HSE06 ΔSCF on r2SCAN geometries run on amorphous InGaZnO4, nearest metal to an H on metal at interstitial H (charge -1) (remark: not checked against measurements; a learned potential made the glass; some sites aren't minima in HSE06; some sites include a lasting rearrangement of the glass; most sites probably have a lower form) finished: scatter (1σ) of the core-level Ga 2p binding-energy shift (over 18 sites where that is Ga) = 0.26 eV
HSE run on monoclinic hafnium dioxide (P21/c), Sc-Li pair (Sc_Hf–Li_i), charge +1, spin 1/2, about C1 symmetry, nucleus: O with 1 Li at 2.07 Å, 2 Hf at 2.08 to 2.16 Å and 1 Sc at 2.10 Å, 2.62 Å from the atom with the most spin finished: principal ¹⁷O hyperfine value (smallest in size) = -1.75 MHz, principal ¹⁷O hyperfine value (middle in size) = -2.07 MHz, principal ¹⁷O hyperfine value (largest in size) = -43.5 MHz, core-polarization part of the isotropic ¹⁷O hyperfine coupling = 11.6 MHz
HISS run on cubic diamond (carbon), substitutional Sc impurity, spin magnetic moments of 0 and 1 μB in charge states +1 and 0, respectively (remark: the spin is unsure; may be a broken-symmetry spin state; this method missed its lab check) finished: transition level above valence band (+1/0) = 1.17 eV, transition level below conduction band (+1/0) = 4.85 eV
r2SCAN on HSE06 geometries run on cubic Y2O3 (Ia-3), Ca on Y's site next to Hf on Y's site, charge +1, spin 1/2, on the Y site with 6 O at a mean 2.28 Å and the Y site with 6 O at a mean 2.28 Å, about C1 symmetry, nucleus: O with 4 Y at 2.25 to 2.33 Å, 2.85 Å from the atom with the most spin (remark: in a test radical the isotropic part was over 25% off the all-electron value) finished: isotropic ¹⁷O hyperfine coupling a = -10.8 MHz, axial ¹⁷O hyperfine coupling b (A∥ = a + 2b) = -13.4 MHz
ωB97M-V/SMD//B3LYP-D4 run on aqueous cleavage of the Sn-O bond of Sn(OH)3-OGa(OH)2(H2O) (a cluster model of an oxide of In, Ga, Zn or Sn, such as IGZO or ITO) by H2O2 (keeping its O-O bond), 3 added explicit waters, c(etchant) = 1 mol/L, via initial addition of the new group to the metal (remark: this method missed its lab check; includes the metal's uptake of water; the metal may hold too few waters; forms with a further bridge, which can be much lower, were left out) finished: Gibbs energy of the product complex relative to the separated reactants (25 °C) = -43.1 kJ/mol
r2SCAN-D4/SMD//B3LYP-D4 run on splitting of Si(OH)2F-OH at its Si-O bond by H2F3⁻ dissolved in water, 1 M etchant, 3 more waters treated explicitly, associative channel (remark: this method missed its lab check; the change with temperature is unreliable) finished: log10 of the Eyring rate per bond in s⁻¹ (80 °C, 1 mol/L of etchant) = 7.7
PBEsol (partly with r2SCAN force constants) + T-matrix and Boltzmann transport run on B3 aluminum monophosphide, La on the Al site, uncharged (remark: the same calculation in r2SCAN missed its lab check; from a small supercell, whose images affect the defect strongly) finished: threshold defect concentration (lowering the lattice thermal conductivity at 300 K by 10%) = 3.4e+18 cm⁻³, threshold defect concentration (lowering the lattice thermal conductivity at 300 K by 50%) = 5.2e+19 cm⁻³
HSE06 on r2SCAN geometries run on amorphous InGaO_x (In/Ga = 2/1), In atom (bonded to 6 O; 2.96 Å from the defect) at an O vacancy holding two H (charge 0; as two H on metals; the missing O was bonded to 1 In and 2 Ga; nearest metals Ga at 1.9 Å, Ga at 2.0 Å, In at 2.5 Å, In at 3.1 Å and In at 3.3 Å) (remark: such values missed their lab check, which had only other elements; a learned potential made the glass) finished: quadrupole coupling C_Q of ¹¹⁵In = 197 MHz
HSE run on alpha-aluminium oxide, Si on the Al site, total magnetic moment 1 μB for q = 0 and 0 μB for q = -1, metastable configuration at q = -1 (remark: one charge is never the lowest (negative U)) finished: mass-weighted displacement ΔQ between the charge states (0/-1) = 1.63 amu^½ Å, largest displacement of an atom between the charge states (0/-1) = 0.16 Å
HSE06 on r2SCAN geometries run on a-InGaZnO (In:Ga:Zn = 4:2:3), In atom (bonded to 5 O; to 6 O without the defect; 2.58 Å from the defect) at an O vacancy (charge +2; the missing O was bonded to 4 In; nearest metals In at 2.3 Å, In at 2.5 Å, In at 2.6 Å, Zn at 3.2 Å and In at 3.4 Å) (remark: such values missed their lab check, which had only other elements; a learned potential made the glass) finished: quadrupole coupling C_Q of ¹¹⁵In = 282 MHz
HSE run on monoclinic ZrO2 (P21/c), Hf on Zr's site next to Mg on Zr's site, charge -1, spin 1/2, about C1 symmetry, nucleus: Zr with 7 O at 2.05 to 2.26 Å, 4.73 Å from the atom with the most spin (remark: this charge is never the stable one) finished: quadrupole coupling eQVzz/h of ⁹¹Zr = -25.3 MHz, field-gradient asymmetry η = 0.48, net spin on the atom (in its Voronoi cell) = 0.001 electrons
HISS run on N vacancy with added H and F near the interface of Si3N4 on the polar faces of GaN, 1.2 Å inside the a-Si3N4 layer, measured from interface 1 with the Ga-face (0001) of GaN (remark: one site in one model; a metastable level in HSE06; the same calculation in HSE06 missed its lab check) finished: transition level above valence band of GaN (0/-1) = 3.12 eV
optB86b-vdW on r2SCAN geometries run on Mo2N (I41/amd), Li on Mo's site (remark: not checked against measurements; the host's order may not be its lowest; the perfect host can distort, which makes this less sure; may not be converged with the cell's size) finished: solution energy (against bulk Li and bulk Mo) = -0.95 eV
r2SCAN on r2SCAN+rVV10 geometries run on bare Si0.5Ge0.5(100), with buckled dimers (p(2×2)), Si atom (bonded to 2 H and 2 I) of intact adsorbed SiH2I2, coverage 0.82 per nm² (remark: one random arrangement of the alloy; at best metastable, as a reacted form is lower) finished: Bader charge of Si (ground state) = 2.30 e
unimolecular rate theory on r2SCAN-D4//PBE0-D3(BJ) run on gaseous Hf(N(CH3)2)4, 10 Pa mixed with 100 Pa of N2 (remark: the same calculation in ωB97M-V missed its lab check on main-group rates) finished: log10 of the total one-step unimolecular decomposition rate in s⁻¹ (400 °C) = -0.6
LAK on r2SCAN+rVV10 geometries run on 2H polytype of MoS2 (P63/mmc) with tellurium replacing 6.25% of the sulfur (2.3×10²¹ dopant atoms per cm³), layered crystal in bulk form, neutral dopant superlattice, r2SCAN+rVV10 cell parameters of the undoped host, SOC excluded (remark: not checked against measurements) finished: energy of the conduction valley at K relative to the band edge (undoped host) = 0.039 eV, change on doping in the energy of the conduction valley at K relative to the band edge = 0.147 eV
rev-vdW-DF2 run on Hf(CH3)Cp2 adsorbed on Si-terminated HfSi(210) (axes b < c < a) (remark: this method missed its lab check) finished: formation energy (against Hf(s), CH4(g) and H2(g)) = 8.84 eV
r²SCAN run on Si vacancy decorated with 2 H near the a-SiO2/a-InGaZnO4 heterointerface, z = 1.8 Å into amorphous SiO2, with z = 0 at interface 1 (remark: one site in one model; includes a wider rearrangement of the stack; not checked against measurements) finished: binding energy (positive if bound) relative to 2 free H atoms (charge +2 before and after) = 9.35 eV, binding energy (positive if bound) relative to 2 free H atoms (charge +1 before and after) = 8.87 eV, binding energy (positive if bound) relative to 2 free H atoms (charge 0 before and after) = 9.03 eV, binding energy (positive if bound) relative to 2 free H atoms (Fermi level at the VBM of amorphous InGaZnO4) = 9.35 eV, binding energy (positive if bound) relative to 2 free H atoms (Fermi level at mid-gap of amorphous InGaZnO4) = 9.03 eV
HISS + transition-state theory with a kT/h prefactor run on a Si dangling bond (backed by three O) near the interface of SiO2 on Si0.5Ge0.5(001) strained to Si, 3.6 Å into the amorphous SiO2 from interface 2, total charge 0, reaction: Si• + H2S → Si-SH + H (remark: one path at one site in one model; not checked against measurements) finished: log10 of the zero-point-corrected reverse rate per second (at 125 °C) = 10.6, log10 of the zero-point-corrected reverse rate per second (at 400 °C) = 11.8
r²SCAN run on substitutional antimony on an palladium site in a-Pd80Si20, site average (remark: not checked against measurements; a learned potential made the glass; sites were chosen for an easy hop of the host's atom) finished: barrier to hop into a neighbouring Pd vacancy = 0.29 eV
ωB97X-D3(BJ) run on BBr2OCH3 + CH3OH → BBr(OCH3)2 + HBr (gas-phase protonolysis) finished: activation entropy at 298 K and 1 bar (from separated reactants, singlet path) = -173.7 J/(mol K), zero-point contribution to the activation enthalpy (from separated reactants, singlet path) = -0.2 kJ/mol
r2SCAN+rVV10 run on NbN(100) + 20.6 H/nm² (adsorbed on the bare surface), cell area 0.78 nm² (remark: a rebuilt layer, which a real surface needn't reach; from a provisional projection) finished: mean H-N ICOHP (added H bonded to 1 N) = -8.84 eV, mean H-N bond order ICOBI (added H bonded to 1 N) = 0.85
r2SCAN+rVV10//rev-vdW-DF2 run on decomposition of SiCl4* to SiCl3* + Cl* over silicon-terminated Mo3Si(110) with preadsorbed fluorine (14.8 atoms/nm²), A = 1.35 nm² (remark: the same calculation in rev-vdW-DF2 missed its lab check on clean surfaces' barriers; the layer has a lower arrangement that the search missed; the barrier may be too high, as the path starts above the reactants' lowest state; the surface itself rearranges; the layer rearranges into a higher form than its reference, and a lower one may exist; may include a further rebuilding of the surface; no saddle was found on the path) finished: energy of the proposed path's top relative to the gas-phase reactant = 1.68 eV
ωB97M-V/SMD//B3LYP-D4 run on second transition state in the aqueous cleavage of the Si-O bond of Si(OH)3-OH by H3PO4, 4 further explicit waters, etchant at 1 mol/L, associative path; at this point: H transfer finished: Si-O Wiberg bond order (bond to the leaving group) = 0.68, intrinsic atomic orbital charge on the central Si = 1.89 e, intrinsic atomic orbital charge on the leaving O = -0.87 e